Calculated properties

Calculations on the reaction N-H* + MoO2(acac)2 → N-MoO2(acac)* + Hacac (MoO2(acac)2 = bis(acetylacetonato)dioxomolybdenum) on NH2/NH3-terminated AlN(0001), with NH2 on 3/4 and NH3 on 1/4 of the topmost Al atoms (1.00 nm² of surface per supercell) with r2SCAN+rVV10 (remark: this method missed its lab check on barriers; a higher saddle may lie on the way; an unconfirmed saddle; the polar slab has an unscreened field) yield an ETS relative to the separated reactants of 0.90 eV.